Simulation summary

With HLE16, we obtain for AlPS4 in C2/m a mean electronic relative permittivity of 4.476 and a long-wavelength refractive index (mean over directions) of 2.116.
With HSE, we obtain for Ti3Mo2Zn(1 0 1) surface in P4/mmm (film thickness 12.0 Å) (remark: doubtful: it includes the strain energy of another functional's geometry) a surface energy of 2.32 J/m2.
Calculations on the point defect Al_{Ti}^{0} in TiW2Mo4Al in R-3m (supercell size: 32 atoms, reference: pure elements) with r²SCAN+rVV10+SOC yield a defect formation energy of 0.68 eV.
Calculations on the (100) surface of CoPd3Ni4 in I4/mmm (7.4 Å film) with HSE (remark: doubtful: the cells may be in different spin or electronic states, so their differences needn't come from the stated change) yield a net moment of 0.86 μB/atom.
With HSE, we obtain for the point defect O_{i}^{0} in Ba2FeTaO6 in P4/mmm (supercell of 30 atoms) (remark: not the ground state) a density of states within about 0.4 eV of the Fermi level of 0.002 states/eV per atom, a net spin moment of the cell of 15 μB and a largest spin moment on one atom of 4.171 μB.
With r²SCAN+rVV10, we obtain for CrIr2(0 0 1) surface in Cmcm (film thickness 4.2 Å) a work function of 5.22 eV.
Calculations on the (100) surface of Fe5Rh in C2/m (8.6 Å film) with HSE yield a net moment of 2.71 μB/atom.
With r²SCAN+D3(BJ), we obtain for a sheet of Sb2S2Te in R-3m (2 layers) an electron affinity of 4.85 eV.